DFT results

Crystal; Case; Functional; Remark; IAO-derived net atomic charge q(Ga) in the ground state [e]
Al2O3/GaN(0001) interface; "Ga atom (bonded to 3 N at 1.93 to 1.97 Å; 1.9 Å from the defect's centre; 1.7 Å into the GaN from the interface at the N face (000-1) of GaN) at an N vacancy (charge +1; 0.9 Å into the GaN from the interface at the N face (000-1) of GaN) in a stack"; HSE06 hybrid DFT; "one small model of the interface; the glass has partly ordered"; 0.65
Al2O3 on Ga-terminated GaSb(001); "Ga atom (bonded to 1 H at 1.74 Å, 2 O at 1.88 to 1.97 Å and 1 Sb at 2.54 Å; 0.8 Å into the GaSb from the interface) in a stack"; HSE06 hybrid DFT; one small model of the interface; 0.54